DFT results

DFT (r2SCAN) run on Fe3ORh (Pm-3m, No. 221) finished: Fe 3d PDOS at E_F (states/eV/Fe atom) = 1.08, Rh 4d PDOS at E_F (states/eV/Rh atom) = 0.34, O 2p PDOS at E_F (states/eV/O atom) = 0.14
DFT (r2SCAN) run on Sc2IrAgC (P4/mmm) finished: Re(ε) at 633 nm = 1.6, imaginary permittivity ε″ at 633 nm = 17
DFT (r2SCAN) run on Pd6TeZr (P4/mmm, No. 123) finished: absorption cross section per unit volume of a small sphere in water from 400 to 700 nm = 12 μm²/μm³, absorption cross section per unit volume of a small sphere in water from 700 to 1350 nm = 6.0 μm²/μm³
DFT (r2SCAN) run on AgRuO3 (Pmmm) finished: reflectance at 450 nm = 37 %, reflectance at 550 nm = 35 %, reflectance at 633 nm = 33 %, reflectance at 650 nm = 34 %